Simulation summary

According to CCSD(T)//ωB97X-D3(BJ), the dissociative attachment of a free electron to NFBr (gas phase, products NF⁻ and Br) (remark: not checked against measurements) has a thermochemical threshold E<sub>th</sub>(0 K) of 1.21 eV.